Within ωB97M-V//r2SCAN+rVV10, H2O adsorbed on a full inhibitor layer of methanesulfonic acid (bound by MeSO3H + OH* → CH3SO3* + H2O; 4.2 per nm²) on a-HfO2 with a surface OH coverage of 6.7 per nm² (1.19 nm² cell) (remark: r2SCAN+rVV10 missed its lab check on layers' densities and losses; one patch of a glass that a learned potential made) is found to have a molecular E_ads, negative for exothermic adsorption of -1.02 eV. Ag single atom on pristine 1H-phase WSe2 monolayer, free-standing was studied in rev-vdW-DF2 on r2SCAN+rVV10 geometries (remark: the same calculation in r2SCAN+rVV10 missed its lab check), where its adsorption energy at the most stable site, relative to the isolated atom (positive = bound) equals 0.58 eV and its energy at the top of the pass-through barrier, relative to the atom far from the sheet equals 4.16 eV. an isolated neutral Ne–Hf atom pair (lowest electronic state found, relative to the separate atoms) was studied in scalar-relativistic r2SCAN (remark: not checked against measurements), where its interaction energy at a separation of 0.25 Å equals 6889.7 eV, its interaction energy at a separation of 0.3 Å equals 4440.7 eV, its interaction energy at a separation of 0.35 Å equals 2941.1 eV, its interaction energy at a separation of 0.4 Å equals 2022.0 eV, its interaction energy at a separation of 0.45 Å equals 1437.2 eV and its interaction energy at a separation of 0.5 Å equals 1044.9 eV. Within RPBE//r2SCAN+rVV10, the reaction 1/2 F2(g) → F(surface) on F-covered Ru(0001) at a coverage of 23.8 F atoms/nm², starting from the clean surface (0.76 nm² cell) (remark: r2SCAN+rVV10 missed its lab check; a rebuilt layer, which a real surface needn't reach) is found to have an average reaction energy from zero to this coverage of -2.14 eV and an avg. reaction energy, initial coverage 15.9 nm⁻², final coverage as stated of -1.99 eV.